Simulation summary

Within PET-OMat-S (machine-learned potential), Y3Au2Cu3 (P-62m) is found to have a ΔHf of -0.48 eV atom⁻¹.

Within PET-OMat-S (machine-learned potential), Cu4MoNi3 (P-4m2) is found to have a ΔHf of 0.14 eV atom⁻¹.

Within SevenNet-0 (machine-learned potential), Ag2Cu2Pt3 (I4mm) is found to have a ΔHf of -0.01 eV atom⁻¹.

MoSbZr2 (P4/mmm) was studied in RPA@r²SCAN, where its ΔHf equals -0.41 eV atom⁻¹.

Within SevenNet-0+D3(BJ) (machine-learned potential), Br6CsI (P-1) (started as P-1) is found to have a ΔHf of -0.86 eV atom⁻¹.

Within DFT (LDA), S2Se3Te3W4 (Pm) is found to have a ΔHf of -0.44 eV atom⁻¹.

Ni3Sb4 (C2/m) was studied in MACE-MPA-0 (machine-learned potential), where its ΔHf equals -0.16 eV atom⁻¹.

SSe8TeTi5 (P3m1) was studied in rev-vdW-DF2, where its ΔHf equals -1.14 eV atom⁻¹.

Nb2Re2STe7 (P3m1) was studied in DFT (PBEsol) (remark: doubtful: it includes the strain energy of another functional's geometry), where its ΔHf equals -0.13 eV atom⁻¹.

Within DFT (r2SCAN), Cr4AgZnS8 (F-43m) is found to have a ΔHf of -0.95 eV atom⁻¹.

cubic perovskite LaO3Ti was studied in SCAN, where its ΔHf equals -3.56 eV atom⁻¹.

Within DFT (LDA), S5Zr (Cmcm) (remark: doubtful: it includes the strain energy of another functional's geometry) is found to have a ΔHf of -0.87 eV atom⁻¹.

CsLiO2 (C2/c) was studied in LAK (remark: doubtful: it includes the strain energy of another functional's geometry), where its ΔHf equals -1.35 eV atom⁻¹.

Within BLYP+D3(BJ), Ga2MgTe4 (Ama2) (remark: doubtful: it includes the strain energy of another functional's geometry) is found to have a ΔHf of -0.45 eV atom⁻¹.

KBaSrO6At (F-43m) was studied in hybrid DFT (HSE06), where its ΔHf equals -1.59 eV atom⁻¹.

Within TPSS, AuGaTe2 (I-42d) (remark: doubtful: it includes the strain energy of another functional's geometry) is found to have a ΔHf of -0.15 eV atom⁻¹.

Within PET-MAD-S 1.6 (machine-learned potential), Al3Ru (P63/mmc) is found to have a ΔHf of -0.62 eV atom⁻¹.

Ge2MoTi3 (P-3m1) was studied in DFT (r2SCAN), where its ΔHf equals -0.53 eV atom⁻¹.

Within PET-OMat-S (machine-learned potential), Au5Ni4Pd (Cmmm) is found to have a ΔHf of 0.05 eV atom⁻¹.

Within BEEF-vdW, BeHg2Te3 (P-3m1) is found to have a ΔHf of 0.15 eV atom⁻¹.

Within AM05, Au2O (Imma) (remark: doubtful: it relaxed to a cell whose proportions differ from the given one's by over 8%) is found to have a ΔHf of 0.38 eV atom⁻¹.

Al3As3Ga4Sb4 (Imm2) was studied in r²SCAN+SOC (remark: doubtful: it includes the strain energy of another functional's geometry), where its ΔHf equals -0.31 eV atom⁻¹.

Within LAK, NaO4Ti2 (Imm2) (remark: doubtful: it includes the strain energy of another functional's geometry) is found to have a ΔHf of -2.98 eV atom⁻¹.

C2Sc (C2/m) was studied in SCAN+rVV10 (remark: doubtful: it includes the strain energy of another functional's geometry), where its ΔHf equals -0.41 eV atom⁻¹.